First-principles data

| Compound | System | Method | Remark | 0/-1 trap level above the valence band edge of 4H-SiC [eV] |
|---|---|---|---|---|
| O vacancy with added OH near the interface of nitrided SiO2 on the polar faces of 4H-SiC | d = 0.9 Å into nitrided a-SiO2, interface 1 (4H-SiC Si face, (0001)) | TASK | one site in one model; a metastable level in HSE06; a lower structure may be missing; the same calculation in HSE06 missed its lab check | 2.31 |